{"formula": "gaseous Y(NCO)3⁻", "case": "doublet, anion of: tris(isocyanato)yttrium", "xc": "ωB97X-D3(BJ)", "center–ligand internuclear distance R(Y–N) [Å]": 2.217, "smallest N–Y–N bond angle [deg]": 112, "largest angle subtended at Y by two N atoms [deg]": 113}